InAlPAs(11-20) slab (P3m1), film thickness 8.2 Å by r²SCAN+D3(BJ) → IP 5.7 eV
CdBiO2Cl (P2_1/m), two-dimensional crystal, 2-layer by PBE+D3 → IP 7.0 eV